{"formula": "grain boundary diffusion of W along the Σ3(111)[1-10] symmetric tilt boundary of fcc Rh", "xc": "PBEsol", "remark": "the same calculation in r2SCAN missed its lab check", "ΔE_seg (reference: most stable solute site in bulk Rh, negative = segregation favored) [eV]": -0.07}